DFT results

crystal & symmetry & case & theory & remark & result \\
\hline
LaCoO$_3$ (lanthanum cobaltite) & Imma & - & r²SCAN & - & near-Fermi-level density of states (DOS, window half-width ≈ 0.2 eV) 0.098 states/eV per atom; near-E$_F$ spin polarization 93.65 %; maximum spin magnetic moment on a single atom 1.902 μB \\
lanthanum iron aluminum oxide (La$_2$FeAlO$_6$) & P4/mmm & - & r²SCAN & - & near-Fermi-level density of states (DOS, window half-width ≈ 0.2 eV) 0.232 states/eV per atom; near-E$_F$ spin polarization -52.68 % \\
FeCo$_6$Pt intermetallic & P4/mmm & +1.5% (110) biaxial strain, out-of-plane dimension fixed & PBEsol & - & near-Fermi-level density of states (DOS, window half-width ≈ 0.2 eV) 1.159 states/eV per atom; near-E$_F$ spin polarization -68.16 %; maximum spin magnetic moment on a single atom 2.589 μB; ΔE vs. the undeformed cell 8.099 meV/atom; half-trace of the in-plane stress tensor (compression negative) 7.755 GPa \\
InGaSb2N4 & P3m1 & - & PBEsol & - & near-Fermi-level density of states (DOS, window half-width ≈ 0.2 eV) 0.240 states/eV per atom \\
strontium titanium niobium oxide (Sr$_2$TiNbO$_6$) & Fm-3m & +1% uniaxial strain parallel to [110] & PBEsol & - & near-Fermi-level density of states (DOS, window half-width ≈ 0.2 eV) 0.205 states/eV per atom; ΔE vs. the undeformed cell 0.907 meV/atom; uniaxial stress σ (positive in tension) 2.421 GPa \\
Ti$_5$C$_2$N$_3$ & R-3m & -2% (0001) biaxial strain & PBE & - & near-Fermi-level density of states (DOS, window half-width ≈ 0.2 eV) 0.285 states/eV per atom \\
ordered Zr$_{0.5}$Ti$_{0.5}$N & P4/mmm & +3% uniaxial strain parallel to [001] & r²SCAN & - & near-Fermi-level density of states (DOS, window half-width ≈ 0.2 eV) 0.435 states/eV per atom; average v$_F$ 7.063 10⁵ m/s; ΔE vs. the undeformed cell 14.05 meV/atom; uniaxial stress σ (positive in tension) 13.26 GPa \\
GePbCSn & P3m1 & - & PBEsol & doubtful & near-Fermi-level density of states (DOS, window half-width ≈ 0.2 eV) 0.251 states/eV per atom \\
Ag2CuSn & Pm & - & r²SCAN & - & near-Fermi-level density of states (DOS, window half-width ≈ 0.2 eV) 0.256 states/eV per atom \\
Mn$_3$Ir intermetallic & P6$_3$/mmc & +1.5% uniaxial strain parallel to [1-100] & PBE & - & near-Fermi-level density of states (DOS, window half-width ≈ 0.2 eV) 1.105 states/eV per atom; ΔE vs. the undeformed cell 2.759 meV/atom; uniaxial stress σ (positive in tension) 5.443 GPa \\
MgBi intermetallic & P-6m2 & +2% (0001) biaxial strain, out-of-plane dimension fixed & r²SCAN & doubtful: it relaxed to a cell whose proportions differ from the given one's by over 8% & near-Fermi-level density of states (DOS, window half-width ≈ 0.2 eV) 0.646 states/eV per atom; average v$_F$ 7.967 10⁵ m/s; ΔE vs. the undeformed cell 5.206 meV/atom; half-trace of the in-plane stress tensor (compression negative) 1.403 GPa \\
α-zirconium & P6$_3$/mmc & - & PBEsol & - & near-Fermi-level density of states (DOS, window half-width ≈ 0.2 eV) 1.055 states/eV per atom; unscreened plasma energy averaged over polarisation directions 4.174 eV; ω$_p$ (basal plane) 3.998 eV; ω$_p$ ∥ c 4.507 eV; orientationally averaged ρλ figure of merit 12.30 10⁻¹⁶ Ω m²; in-plane ρλ product 14.74 10⁻¹⁶ Ω m² \\
NbMoPt$_6$ intermetallic & P-6m2 & -2% uniaxial strain parallel to [0001] & r²SCAN & - & near-Fermi-level density of states (DOS, window half-width ≈ 0.2 eV) 0.574 states/eV per atom; ΔE vs. the undeformed cell 6.922 meV/atom; uniaxial stress σ (positive in tension) -6.989 GPa \\
ScGeInTe$_4$ & - & two-dimensional (2D) nanosheet & LDA & - & near-Fermi-level density of states (DOS, window half-width ≈ 0.2 eV) 0.420 states/eV per atom \\
lanthanum manganese ruthenium silicide (LaMnRuSi$_2$) & I-4m2 & +1.5% uniaxial strain parallel to [100] & PBEsol & - & near-Fermi-level density of states (DOS, window half-width ≈ 0.2 eV) 0.518 states/eV per atom; near-E$_F$ spin polarization -9.75 %; maximum spin magnetic moment on a single atom 2.445 μB; ΔE vs. the undeformed cell 1.914 meV/atom; uniaxial stress σ (positive in tension) 2.358 GPa \\
NbSnSe$_2$Te$_2$ & - & two-dimensional (2D) nanosheet & revPBE & - & near-Fermi-level density of states (DOS, window half-width ≈ 0.2 eV) 0.435 states/eV per atom \\
Ru$_3$Ir$_2$NiCu$_2$ intermetallic & C222 & - & revPBE & - & near-Fermi-level density of states (DOS, window half-width ≈ 0.2 eV) 1.203 states/eV per atom \\
manganese aluminum gallium carbide (Mn$_6$AlGaC$_2$) & P4/mmm & same cell size and shape as Mn$_6$InGaC$_2$ & r²SCAN & - & near-Fermi-level density of states (DOS, window half-width ≈ 0.2 eV) 0.578 states/eV per atom; near-E$_F$ spin polarization -32.69 %; maximum spin magnetic moment on a single atom 3.317 μB \\
gamma''-NbNi3 & I4/mmm & - & optB88-vdW & - & near-Fermi-level density of states (DOS, window half-width ≈ 0.2 eV) 0.437 states/eV per atom; average v$_F$ 3.954 10⁵ m/s \\
ZrScInC & P-6m2 & -3% biaxial strain in the (10-10) plane, other dimensions held & PBE & - & near-Fermi-level density of states (DOS, window half-width ≈ 0.2 eV) 0.584 states/eV per atom \\
tin platinum selenide (SnPtSe$_4$) & P-3m1 & - & r²SCAN+rVV10 & - & near-Fermi-level density of states (DOS, window half-width ≈ 0.2 eV) 0.113 states/eV per atom \\
TiMo intermetallic & Cmmm & -0.5% (001) biaxial strain & SCAN & - & near-Fermi-level density of states (DOS, window half-width ≈ 0.2 eV) 1.167 states/eV per atom; average v$_F$ 4.484 10⁵ m/s \\
RuNiCuAl$_3$ intermetallic & Amm2 & - & r²SCAN & - & near-Fermi-level density of states (DOS, window half-width ≈ 0.2 eV) 0.391 states/eV per atom \\
indium gold antimonide (InAu$_2$Sb$_2$) & I4/mmm & - & PBEsol & - & near-Fermi-level density of states (DOS, window half-width ≈ 0.2 eV) 0.362 states/eV per atom \\